First-principles data

## hydroxylated monoclinic HfO2(-111), with 2.3 terminal OH, 2.3 bridging OH and 2.3 H2O per nm², surface Hf atom (bonded to 6 O, and to Cl of the adsorbate; 2.0 Å below the adsorbate-free surface's top heavy atom) beside intact adsorbed SiMe3Cl, coverage 0.76 per nm²
r²SCAN ΔSCF on r²SCAN+rVV10 geometries results
remark: its lab check passed, but had no case like this; less sure for a transition metal in a compound
core-level Hf 4f7/2 binding-energy shift (relative to the substrate's own line): 0.32 eV
initial-state part of the Hf 4f7/2 shift (relative to the substrate's own line): 0.23 eV
final-state (screening) part of the Hf 4f7/2 shift (relative to the substrate's own line): 0.09 eV